Boltzmann equation in r2SCAN+U gives tetragonal Ni₃₄Mn₃O₄₀ (I4/mmm) a mean width of the phonons, as a share of their frequency, at 300 K by the Boltzmann equation in r2SCAN+U of 1.47 %.
Boltzmann equation in r2SCAN+U predicts that orthorhombic LaMoO₃ (Pnma) (temperature: 300, grain: 50) has a mean width of the phonons, as a share of their frequency, at 300 K by the Boltzmann equation in r2SCAN+U of 2.20 % and a share of the lattice thermal conductivity that is tunnelling between modes at 300 K by the Boltzmann equation in r2SCAN+U of 7.15 %.
Boltzmann equation in r2SCAN+U+rVV10 predicts that monoclinic Na₃Mn₂Cl₈ (C2/m) has a mean width of the phonons, as a share of their frequency, at 300 K by the Boltzmann equation in r2SCAN+U of 10.34 %.
Boltzmann equation in r2SCAN+U gives rhombohedral Li₄CrCl₆F (R3m) (temperature: 300) a mean width of the phonons, as a share of their frequency, at 300 K by the Boltzmann equation in r2SCAN+U of 6.90 % and a share of the lattice thermal conductivity that is tunnelling between modes at 300 K by the Boltzmann equation in r2SCAN+U of 13.25 %.
Boltzmann equation in r2SCAN+U gives orthorhombic CuCrTeO₆ (Pnn2) (temperature: 300) a mean width of the phonons, as a share of their frequency, at 300 K by the Boltzmann equation in r2SCAN+U of 0.95 % and a share of the lattice thermal conductivity that is tunnelling between modes at 300 K by the Boltzmann equation in r2SCAN+U of 1.76 %.
Boltzmann equation in r2SCAN+U predicts that triclinic SnV₆O₁₂ (P1̄) (temperature: 300) has a mean width of the phonons, as a share of their frequency, at 300 K by the Boltzmann equation in r2SCAN+U of 3.00 % and a share of the lattice thermal conductivity that is tunnelling between modes at 300 K by the Boltzmann equation in r2SCAN+U of 15.00 %.
Boltzmann equation in r2SCAN+U gives orthorhombic NiSO₄ (Pnma) (temperature: 300) a mean width of the phonons, as a share of their frequency, at 300 K by the Boltzmann equation in r2SCAN+U of 2.45 % and a share of the lattice thermal conductivity that is tunnelling between modes at 300 K by the Boltzmann equation in r2SCAN+U of 10.40 %.
Boltzmann equation in r2SCAN+U gives LiNiNbO4 (P4122) (temperature: 300) a mean width of the phonons, as a share of their frequency, at 300 K by the Boltzmann equation in r2SCAN+U of 2.57 % and a share of the lattice thermal conductivity that is tunnelling between modes at 300 K by the Boltzmann equation in r2SCAN+U of 11.31 %.
Boltzmann equation in r2SCAN+U predicts that NaMn3(CO3)4 (P-1) (temperature: 300) has a mean width of the phonons, as a share of their frequency, at 300 K by the Boltzmann equation in r2SCAN+U of 2.22 % and a share of the lattice thermal conductivity that is tunnelling between modes at 300 K by the Boltzmann equation in r2SCAN+U of 12.27 %.
Boltzmann equation in r2SCAN+U predicts that orthorhombic K₂NaMnO₄ (Fddd) has a mean width of the phonons, as a share of their frequency, at 300 K by the Boltzmann equation in r2SCAN+U of 19.99 %.
Boltzmann equation in r2SCAN+U gives cubic Ba₂NiWO₆ (Fm3̄m) (temperature: 300) a mean width of the phonons, as a share of their frequency, at 300 K by the Boltzmann equation in r2SCAN+U of 1.37 % and a share of the lattice thermal conductivity that is tunnelling between modes at 300 K by the Boltzmann equation in r2SCAN+U of 4.61 %.